Ti$_2$TaRh (P4/mmm)
functional: LAK
electronic DOS in a window of about ±0.2 eV centered on the Fermi energy: 0.748 states/eV per atom
average electron speed at the Fermi level: 3.784 10⁵ m/s

AsSeCl (P3m1), pressure: 4 GPa
functional: HSE06+D3
ΔV/V: -11.06 %